[r²SCAN] NiPS₃ (nickel phosphorus trisulfide) (space group C2/m), under biaxial strain of -1% in the (001) plane: magnetic moment = 0.00 μB/atom
[GGA-PBE] LaF₃ (lanthanum fluoride) (space group Pnma), uniaxial strain ∥ [100]: +1%: lowest optical phonon at the zone centre (negative if imaginary) = 74.12 cm⁻¹
[GGA-PBE] cubic barium zirconate (space group Pm3̄m): lowest optical phonon at the zone centre (negative if imaginary) = 99.12 cm⁻¹
[GGA-PBEsol] ZrTaSi4 (space group P2): volume = 15.2 Å³/atom
[PBE+D4] TlGaS₂ (thallium gallium disulfide) (space group P6̄m2) (remark: doubtful: the gap is so narrow that the bands may be inverted): electron effective mass = 0.07 m_e
[GGA-PBEsol] SnSe (tin selenide), 2D slab, under an in-plane biaxial strain of +1% (remark: doubtful: the k-points may have missed a band edge, or a crossing of bands): ionization potential = 4.35 eV
[vdW-DF-cx] PdAs2 (space group I4/mmm), +2.4% biaxial strain in the (001) plane: lowest optical phonon at the zone centre (negative if imaginary) = 33.64 cm⁻¹
[PBE+U] La₂MnFeO₆ (space group P2₁/c): largest spin moment on one atom = 4.230 μB